Compound & Symmetry & Theory & Result \\
\hline
monoclinic MnLi$_{2}$Cl$_{5}$ & Cm & r²SCAN+U shifted to the HSE06 gap & computed onset above band gap 0.26 eV; onset of direct absorption at 10 per μm 3.13 eV; direct absorption at 589 nm 0.00 per μm; efficiency of an ideal solar cell 0.5 μm thick by direct absorption 8.2 % \\
monoclinic SnSc$_{2}$K$_{2}$S$_{6}$ & C2/m & r²SCAN+rVV10 shifted to the HSE06 gap & computed onset above band gap 0.50 eV; onset of direct absorption at 10 per μm 2.90 eV; direct absorption at 589 nm 0.00 per μm; efficiency of an ideal solar cell 0.5 μm thick by direct absorption 6.9 % \\
monoclinic Sr$_{4}$PSe$_{2}$Br & P2/m & r²SCAN+rVV10 shifted to the HSE06 gap & computed onset above band gap 0.24 eV; onset of direct absorption at 10 per μm 2.81 eV; direct absorption at 589 nm 1.7 per μm; efficiency of an ideal solar cell 0.5 μm thick by direct absorption 24.1 % \\
monoclinic GaSbTe$_{3}$ & P2$_{1}$/m & r²SCAN+rVV10 shifted to the HSE06 gap & computed onset above band gap 0.20 eV; onset of direct absorption at 10 per μm 0.92 eV; direct absorption at 589 nm 29 per μm; efficiency of an ideal solar cell 0.5 μm thick by direct absorption 14.0 % \\
orthorhombic UIBr$_{2}$ & Cmcm & r²SCAN+rVV10 shifted to the HSE06 gap & computed onset above band gap 0.05 eV; onset of direct absorption at 10 per μm 2.19 eV; efficiency of an ideal solar cell 0.5 μm thick by direct absorption 27.4 % \\
triclinic Mo$_{2}$Ca$_{5}$N$_{7}$ & P$\bar{1}$ & r²SCAN shifted to the HSE06 gap & computed onset above band gap 0.12 eV; onset of direct absorption at 10 per μm 3.71 eV; direct absorption at 589 nm 0.00 per μm; efficiency of an ideal solar cell 0.5 μm thick by direct absorption 14.4 % \\
hexagonal zinc monoselenide & P6$_{3}$mc & r²SCAN shifted to the HSE06 gap & computed onset above band gap 0.03 eV; onset of direct absorption at 10 per μm 3.76 eV; direct absorption at 589 nm 0.00 per μm; efficiency of an ideal solar cell 0.5 μm thick by direct absorption 12.9 % \\
Li3NpS3 & R-3 & r²SCAN shifted to the HSE06 gap & computed onset above band gap 0.07 eV; onset of direct absorption at 10 per μm 2.67 eV; direct absorption at 589 nm 0.00 per μm; efficiency of an ideal solar cell 0.5 μm thick by direct absorption 9.9 % \\
trigonal Bi$_{2}$Mg$_{2}$Ca & P$\bar{3}$m1 & r²SCAN+rVV10 shifted to the HSE06 gap & computed onset above band gap 0.17 eV; onset of direct absorption at 10 per μm 2.28 eV; direct absorption at 589 nm 6.8 per μm; efficiency of an ideal solar cell 0.5 μm thick by direct absorption 27.5 % \\
Y2Sc4C3S3 & C2/c & r²SCAN shifted to the HSE06 gap & computed onset above band gap 0.60 eV; onset of direct absorption at 10 per μm 1.35 eV; direct absorption at 589 nm 18 per μm; efficiency of an ideal solar cell 0.5 μm thick by direct absorption 10.3 % \\
LiAcZr2N4 & Cmcm & r²SCAN shifted to the HSE06 gap & computed onset above band gap 0.66 eV; onset of direct absorption at 10 per μm 2.41 eV; direct absorption at 589 nm 6.7 per μm; efficiency of an ideal solar cell 0.5 μm thick by direct absorption 14.9 % \\
rhombohedral NiMn$_{5}$P$_{6}$O$_{24}$ & R3 & r²SCAN+U shifted to the HSE06 gap & computed onset above band gap 0.01 eV; onset of direct absorption at 10 per μm 2.86 eV; direct absorption at 589 nm 6.3 per μm; efficiency of an ideal solar cell 0.5 μm thick by direct absorption 31.4 % \\